GGA-PBE run on AlGa₇S₄Se₂Te₂, 2D slab finished: energy of mixing from Al4TeSeS2 and Ga4TeSeS2 as such sheets = 3.710 meV/atom
MACE-MPA-0 (machine-learned potential) run on Al₃Ga₅S₄Se₂Te₂, 2D slab finished: energy of mixing from Al4TeSeS2 and Ga4TeSeS2 as such sheets = -10.21 meV/atom